When a fluorine-on-arsenic substitution in Ga7AlAs8 (F-43m) (an ordered alloy, on the 16e site with 1 Al + 3 Ga neighbours at a mean 2.45 Å) is calculated with r2SCAN, the shortest F–Al separation, defect charge +2 is 1.74 angstrom, the F dopant offset from the lattice site at q = +2 is 0.64 angstrom, the shortest F–Al separation, defect charge 0 is 1.79 angstrom and the F dopant offset from the lattice site at q = 0 is 1.20 angstrom.